{"formula": "lithium cuprate", "sg": "Immm", "xc": "r2SCAN+U+rVV10", "elastic shear modulus [GPa]": 50, "Young's modulus [GPa]": 130}
{"formula": "ordered InSb0.25As0.75", "sg": "P-43m", "xc": "G₀W₀@HSE06 with spin-orbit coupling", "signed inversion gap at the G0W0 level (negative when bands are inverted) [eV]": 0.07, "G₀W₀ margin of the topological class [eV]": 0.07, "lasting inversion energy E_inv at the G_0W_0 level [eV]": 0.07}
{"formula": "Ca2OSe", "sg": "Pmmm", "xc": "DFT-r2SCAN", "calculated electronic band gap [eV]": 2.12}
{"formula": "ferric oxide", "sg": "P-6m2", "experiment": "Fe2O3 (corundum, R-3c): smallest direct gap 2.58 eV (photoelectrochemical spectral response); Fe2O3 (hematite, R-3c): density 5.2 g/cm³ (298 K)", "xc": "DFT-HSE06", "calculated lowest direct bandgap [eV]": 3.90, "mass per unit volume [g/cm3]": 3.25, "ΔE vs. competing phases [meV atom⁻¹]": 116}
{"formula": "MnFeHfN3", "sg": "R3m", "xc": "DFT-r2SCAN", "heat of formation [eV per atom]": -0.89}
{"formula": "In2Ge3Sb2", "sg": "Pmn2_1", "xc": "r2SCAN+rVV10", "mass per unit volume [g/cm3]": 5.54, "ΔE vs. competing phases [meV atom⁻¹]": 70, "cohesive energy [eV per atom]": 3.34, "total density of states (TDOS) at EF [per eV per atom]": 0.01}
{"formula": "NiAuO2(NO3)", "sg": "P6_3/m", "xc": "r2SCAN+rVV10", "max. atomic moment [μB]": 1.68, "Js [T]": 0.00, "energy by which FM order is favored over the best competing order [meV per magnetic atom]": -31}
{"formula": "K2ScIO6", "sg": "Fm-3m", "xc": "DFT-r2SCAN", "elastic shear modulus [GPa]": 94, "Young's modulus [GPa]": 230}
{"formula": "Bi4Te5", "sg": "C2/m", "xc": "r2SCAN+rVV10", "remark": "without spin-orbit coupling", "calculated electronic band gap [eV]": 0.07}
{"formula": "K3OsNb2O6(BO3)2", "sg": "Ima2", "xc": "DFT-HSE06", "volume [Å3/atom]": 12.8}
{"formula": "CaCu2(BO3)2", "sg": "I-42m", "xc": "r2SCAN+U", "elastic shear modulus [GPa]": 33, "Young's modulus [GPa]": 89}
{"formula": "KZn2Po2", "sg": "P2_1/c", "xc": "DFT-r2SCAN", "volume [Å3/atom]": 31.6}
{"formula": "MgB12H9(001) slab", "sg": "C2/m", "xc": "DFT-r2SCAN", "γ_surf [J/m²]": 0.32}
{"formula": "CoPd5Pb2Bi2Se4", "sg": "C2", "xc": "DFT-r2SCAN", "max. atomic moment [μB]": 1.71, "Js [T]": 0.06, "absolute spin polarisation at the Fermi level [%]": 14, "energy by which FM order is favored over the best competing order [meV per magnetic atom]": 4.8}
{"formula": "ZnW2O5", "sg": "Pbca", "xc": "DFT-r2SCAN", "magnetization M [Bohr magnetons per atom]": 0.00}
{"formula": "TiMnH", "sg": "R3", "case": "double counting: fixed, bands: r2scan, kelvin: 600", "xc": "r2SCAN+DMFT at 600 K with a fixed double counting", "DMFT magnetic-ion character of the band-edge states (lesser of the two edge values, 0 if there is no gap or a broad band defines it) [%]": 0.00}